Calculated properties

At the PET-OMAD-S (machine-learned potential) level, MgMo2Si2 [P4/mbm, No. 127] shows an elastic constant C44 of 123.8 GPa, a Poisson's ratio νH in the Hill approximation of 0.237, an isotropic aggregate VP of 7.166 km/s, a transverse sound velocity vt of the polycrystalline aggregate of 4.209 km/s and a ΘD (elastic) of 570.5 K.
According to PET-OMat-S (machine-learned potential), V3Ru4Zn [R-3m, No. 166] has an elastic constant C44 of 89.33 GPa, a Poisson's ratio νH in the Hill approximation of 0.310, an isotropic aggregate VP of 6.112 km/s, a transverse sound velocity vt of the polycrystalline aggregate of 3.209 km/s and a ΘD (elastic) of 448.0 K.
According to PET-MAD-S 1.6 (machine-learned potential), Ti2GaC [R3m, No. 160] has an elastic constant C44 of 90.69 GPa and a Poisson's ratio νH in the Hill approximation of 0.214.
According to MACE-MPA-0 (machine-learned potential), Ni4CuAl5 [P4/mmm, No. 123] has an elastic constant C44 of 108.4 GPa, a Poisson's ratio νH in the Hill approximation of 0.329, an isotropic aggregate VP of 6.454 km/s, a transverse sound velocity vt of the polycrystalline aggregate of 3.262 km/s and a ΘD (elastic) of 473.1 K.
According to MACE-MPA-0 (machine-learned potential), MnFeAl [P4/nmm, No. 129] has an elastic constant C44 of 120.0 GPa, a Poisson's ratio νH in the Hill approximation of 0.216, an isotropic aggregate VP of 6.063 km/s, a transverse sound velocity vt of the polycrystalline aggregate of 3.650 km/s and a ΘD (elastic) of 524.6 K.
According to PET-OMat-S (machine-learned potential), MgY2Sc [P4mm, No. 99] has an elastic constant C44 of 35.02 GPa, a Poisson's ratio νH in the Hill approximation of 0.288, an isotropic aggregate VP of 4.217 km/s, a transverse sound velocity vt of the polycrystalline aggregate of 2.300 km/s and a ΘD (elastic) of 251.4 K.
At the PET-OMat-S (machine-learned potential) level, Y5Pd4Ga [P4/mmm] shows an elastic constant C44 of 33.50 GPa, a Poisson's ratio νH in the Hill approximation of 0.325, an isotropic aggregate VP of 4.202 km/s, a transverse sound velocity vt of the polycrystalline aggregate of 2.140 km/s and a ΘD (elastic) of 254.7 K.
According to Stillinger-Weber (force field), ordered Hg0.5Zn0.5Te [P3m1, No. 156] has an elastic constant C44 of 13.67 GPa, a Poisson's ratio νH in the Hill approximation of 0.341, an isotropic aggregate VP of 3.179 km/s, a transverse sound velocity vt of the polycrystalline aggregate of 1.563 km/s and a ΘD (elastic) of 166.5 K.
At the DFT-PBEsol level, sodium hexafluorotitanate [P-31m, No. 162] shows an elastic constant C44 of 33.09 GPa, a maximum zone-centre vibrational frequency of the computational cell of 591.8 1/cm, a Poisson's ratio νH in the Hill approximation of 0.271, an isotropic aggregate VP of 5.188 km/s, a transverse sound velocity vt of the polycrystalline aggregate of 2.907 km/s and a ΘD (elastic) of 410.1 K.
At the DFT-PBEsol level, MgYAu2 [P4/mmm, No. 123] shows an elastic constant C44 of 38.54 GPa, a Poisson's ratio νH in the Hill approximation of 0.336, an isotropic aggregate VP of 3.549 km/s, a transverse sound velocity vt of the polycrystalline aggregate of 1.764 km/s and a ΘD (elastic) of 217.4 K.
According to EAM (force field), Au3Ag5 [I-4m2, No. 119] has an elastic constant C44 of 52.26 GPa, a Poisson's ratio νH in the Hill approximation of 0.374, an isotropic aggregate VP of 3.471 km/s, a transverse sound velocity vt of the polycrystalline aggregate of 1.559 km/s and a ΘD (elastic) of 204.5 K.
At the PET-OMat-S (machine-learned potential) level, ScNi2Sb [P63/mmc, No. 194] shows an elastic constant C44 of 52.27 GPa, a Poisson's ratio νH in the Hill approximation of 0.323, an isotropic aggregate VP of 5.121 km/s, a transverse sound velocity vt of the polycrystalline aggregate of 2.618 km/s and a ΘD (elastic) of 346.9 K.
According to PET-MAD-S 1.6 (machine-learned potential), Ti2PBi [P63/mmc, No. 194] has an elastic constant C44 of 93.01 GPa, a Poisson's ratio νH in the Hill approximation of 0.234, an isotropic aggregate VP of 5.189 km/s, a transverse sound velocity vt of the polycrystalline aggregate of 3.060 km/s and a ΘD (elastic) of 380.6 K.
According to DFT-PBEsol, CsCrVCl6 [P312, No. 149] has an elastic constant C44 of 6.70 GPa, a largest atomic spin magnetic moment of 3.030 μ_B, a Poisson's ratio νH in the Hill approximation of 0.311, an isotropic aggregate VP of 3.441 km/s, a transverse sound velocity vt of the polycrystalline aggregate of 1.802 km/s and a ΘD (elastic) of 195.9 K.
According to SevenNet-0 (machine-learned potential), Sc6RhAs2 [P-62m] has an elastic constant C44 of 11.18 GPa, a Poisson's ratio νH in the Hill approximation of 0.408, an isotropic aggregate VP of 4.623 km/s, a transverse sound velocity vt of the polycrystalline aggregate of 1.820 km/s and a ΘD (elastic) of 226.2 K.
At the EAM (force field) level, Ti3WNi2 [P4/mmm, No. 123] (remark: doubtful: it relaxed to a cell whose proportions differ from the given one's by over 8%) shows an elastic constant C44 of 94.39 GPa, a Poisson's ratio νH in the Hill approximation of 0.326, an isotropic aggregate VP of 5.305 km/s, a transverse sound velocity vt of the polycrystalline aggregate of 2.695 km/s and a ΘD (elastic) of 363.6 K.